Simulation summary

Within HSEsol, the (11-20) surface of SrSbAsO6 in P312 (10.2 Å film) (remark: doubtful: it includes the strain energy of another functional's geometry) is found to have an E_surf of 1.16 J/m2.

a Ca₂Au₂Zn(100) slab in P4/mbm (3.7 Å thin film) was studied in PBEsol+D3 (remark: doubtful: it includes the strain energy of another functional's geometry), where its E_surf equals 1.25 J/m2.

The (110) surface of TaW5Mo4 in P4/mmm (8.9 Å film) was studied in PET-OMAD-S (machine-learned potential), where its E_surf equals 3.23 J/m2.

Within LDA+U, an alpha-AgVO₃(001) slab in C2/c (5.3 Å thin film) (remark: doubtful: it includes the strain energy of another functional's geometry) is found to have an E_surf of 0.64 J/m2.

Within PET-OMAD-S (machine-learned potential), a RuSnSe(100) slab in P2₁/c (11.8 Å thin film) is found to have an E_surf of 0.88 J/m2.

a NiCuAl₂(110) slab in P4/mmm (4.1 Å thin film) was studied in HSE06 (remark: doubtful: it includes the strain energy of another functional's geometry), where its E_surf equals 1.37 J/m2.

Within HSE06, a MoSi2-type OsAl₂(101) slab (8.9 Å thin film) (remark: doubtful: it includes the strain energy of another functional's geometry) is found to have an E_surf of 2.82 J/m2.

Within r²SCAN, the (11-20) surface of BaThSb2 in R-3m (9.2 Å film) is found to have an E_surf of 0.82 J/m2.

Within LDA, the (10-10) surface of Mg2SeTe in R-3m (10.4 Å film) (remark: doubtful: it includes the strain energy of another functional's geometry) is found to have an E_surf of 0.93 J/m2.

Within PBEsol, the (110) surface of Rh2NiGa3 in P4/mmm (8.5 Å film) is found to have an E_surf of 1.33 J/m2.

The (11-20) surface of Sc4Cu2ZnAl in R-3m (4.6 Å film) was studied in r2SCAN+rVV10, where its E_surf equals 1.54 J/m2.

an ordered Nb₂W₀.₅Mo₂.₅(110) slab in P4/mmm (4.5 Å thin film) was studied in SevenNet-0 (machine-learned potential), where its E_surf equals 2.37 J/m2.

an Au₂Ga₅(001) slab in C2/c (12.3 Å thin film) was studied in PBEsol+D3(BJ) (remark: doubtful: it includes the strain energy of another functional's geometry), where its E_surf equals 1.23 J/m2.

Within r²SCAN, a Sr₂IrNiO₆(100) slab in I4/m (8.2 Å thin film) is found to have an E_surf of 1.47 J/m2.

a MgZrN₂(101) slab in I4₁/amd (16.0 Å thin film) was studied in r2SCAN+SOC, where its E_surf equals 1.64 J/m2.

The (010) surface of BaAuBiSe3 in P21/m (6.4 Å film) was studied in PET-OMAD-S (machine-learned potential) (remark: doubtful: the cells may differ in a second way, such as a distortion that only some of them made, so their differences needn't come from the stated change), where its E_surf equals 0.51 J/m2.

Within PBEsol, a Hf₅MoFe₄(110) slab in P4/mmm (4.4 Å thin film) is found to have an E_surf of 2.24 J/m2.

The (110) surface of W2Rh3Zn in P4/mmm (3.9 Å film) was studied in r2SCAN+SOC (remark: doubtful: it includes the strain energy of another functional's geometry), where its E_surf equals 2.77 J/m2.

a SrGeF₆(110) slab in Fm3̄m (8.9 Å thin film) was studied in N12 (remark: doubtful: it includes the strain energy of another functional's geometry), where its E_surf equals 0.55 J/m2.

a BaPd₂InAl(100) slab in P4/nmm (9.1 Å thin film) was studied in WC (remark: doubtful: it includes the strain energy of another functional's geometry), where its E_surf equals 0.93 J/m2.

a SrPS₄(110) slab in P1̄ (10.8 Å thin film) was studied in HSE06, where its E_surf equals 0.02 J/m2.

Within PET-OMat-S (machine-learned potential), a Sc₃RhNi₂(110) slab in P4/mmm (8.9 Å thin film) is found to have an E_surf of 1.29 J/m2.

Within r2SCAN+SOC, a BaSr₂In₃(110) slab in P4/mmm (8.6 Å thin film) is found to have an E_surf of 0.56 J/m2.

a WAl(001) slab in Fd3̄m (10.9 Å thin film) was studied in PBEsol, where its E_surf equals 2.73 J/m2.